DFT results

half-Heusler ZrIrAs | r2SCAN meta-GGA | B/G 2.51 | speed of sound (longitudinal) 5.01 km/s | S-wave velocity VS 2.56 km/s | average sound speed v_avg 2.86 km/s | Debye temperature TD 319 K | theoretical minimum κL 0.79 W m⁻¹ K⁻¹
Sc4Mg5Ni2 (space group No. 10) | r2SCAN meta-GGA | ε′(633 nm) -5.8 | ε2 at 633 nm 12
Sc2Ni3 (space group No. 71) | r2SCAN meta-GGA | electron occupation of the 3d subshell per scandium atom 1.9 | Sc 3d-band center vs. EF (occupied states) -2.28 eV | electron occupation of the 3d subshell per nickel atom 8.9 | Ni 3d-band center vs. EF (occupied states) -2.10 eV
La3Rh9P2 (space group P-3m1) | r2SCAN meta-GGA | DOS(EF) 0.59 per eV per atom
HfCo4In (space group No. 216) | r2SCAN meta-GGA | ε′(633 nm) -2.5 | ε2 at 633 nm 30
Mg2InTaO6 (space group No. 146) | r2SCAN meta-GGA | electron occupation of the 2p subshell per oxygen atom 5.1 | centroid of the occupied O 2p PDOS (E_VBM = 0) -1.94 eV
Ca3Rh4Sb4 (space group No. 71) | r2SCAN meta-GGA | volume per atom 21.0 Å³/atom
La7Rh17P12 (space group C2/m) | r2SCAN meta-GGA | average volume of lanthanum atoms by Bader partitioning 19.3 Å³ | average volume of rhodium atoms by Bader partitioning 16.7 Å³ | average volume of phosphorus atoms by Bader partitioning 15.5 Å³
Ho2InGe2 (space group No. 127) | r2SCAN meta-GGA | EFG tensor eigenvalue Vzz for In -7.49 ×10²¹ V/m² | quadrupole asymmetry parameter for indium 0.00 | modulus of the indium nuclear quadrupole coupling e²Qq/h 140 MHz | highest ν_NQR(In) 23.3 MHz | EFG tensor eigenvalue Vzz for Ge -11.4 ×10²¹ V/m² | quadrupole asymmetry parameter for germanium 0.16
ordered Sc2Mg0.5Zn0.5Al (space group No. 166) | r2SCAN meta-GGA | avg. Bader charge (Sc) 1.29 e | avg. Bader charge (Mg) 1.26 e | avg. Bader charge (Zn) -1.39 e | avg. Bader charge (Al) -2.51 e
Cs2AmNb2O7 (space group No. 63) | r2SCAN meta-GGA | ΔHf -2.79 eV atom⁻¹
Ni3Mn2Nb(PO4)6 (space group No. 1) | r2SCAN+U | EFG tensor eigenvalue Vzz for Nb -9.48 ×10²¹ V/m² | quadrupole asymmetry parameter for niobium 0.30 | modulus of the niobium nuclear quadrupole coupling e²Qq/h 73.3 MHz | highest ν_NQR(Nb) 12.1 MHz
SrRuO4F (space group No. 12) | HSE06 hybrid DFT | calculated Eg^dir 1.70 eV
La3ZrP5 (space group No. 193) | r2SCAN meta-GGA | worst-axis ρ0λ 62.9 ×10⁻¹⁶ Ω m²
Nb3BrCl7 (space group No. 8) | r2SCAN+rVV10 | avg. Bader charge (Nb) 1.58 e | avg. Bader charge (Br) -0.45 e | avg. Bader charge (Cl) -0.61 e
TiWCo4 (space group No. 216) | r2SCAN meta-GGA (remark: metallic, and in good metals electrons carry most of the heat) | B/G 2.29 | speed of sound (longitudinal) 5.81 km/s | S-wave velocity VS 3.05 km/s | average sound speed v_avg 3.41 km/s | Debye temperature TD 440 K | theoretical minimum κL 1.2 W m⁻¹ K⁻¹
SrCa2MgRh (space group P4/mmm) | r2SCAN meta-GGA | magnetic moment at the Sr site 0.13 μB | magnetic moment at the Rh site 0.12 μB
Ca2Pd5Au12 (space group No. 166) | r2SCAN meta-GGA | imaginary part of the interband dielectric function at 0.5 eV 53 | imaginary part of the interband dielectric function at 0.75 eV 25 | imaginary part of the interband dielectric function at 1 eV 23 | imaginary part of the interband dielectric function at 1.25 eV 24 | imaginary part of the interband dielectric function at 1.5 eV 23 | imaginary part of the interband dielectric function at 2 eV 16
In6SnTe10 (space group No. 5) | r2SCAN+rVV10 shifted to the HSE06 gap | calculated absorption onset relative to the band gap 0.30 eV | threshold energy for direct absorption of 10 per micrometer 2.27 eV | α at 589 nm (direct transitions only) 6.7 per μm | ideal solar cell efficiency η (thickness L = 0.5 μm, direct absorption) 23.3 %
CsSnSe3 (space group No. 2) | r2SCAN+rVV10 | rate of change of the band gap with pressure -159 meV/GPa | calculated volume deformation potential of the band gap aV 1.82 eV | calculated derivative of the smallest direct gap with respect to ln V 0.94 eV | inverse volume compressibility 11.4 GPa
LaRuF6 (space group Fm-3m) | r2SCAN shifted to the HSE06 gap | α at 589 nm (direct transitions only) 0.00 per μm | ideal solar cell efficiency η (thickness L = 0.5 μm, direct absorption) 0.0 %
Y8C3Se3S (space group No. 166) | r2SCAN meta-GGA | ΔHf -1.44 eV atom⁻¹
Ti3RhPtIn3 (space group No. 174) | r2SCAN meta-GGA | saturation magnetization 0.003 T | spin polarization at the Fermi level -3 %
ErNiC2 (space group No. 38) | r2SCAN meta-GGA | dip position in the reflection spectrum 420 nm | reflectivity at the bottom of the spectral dip 32 %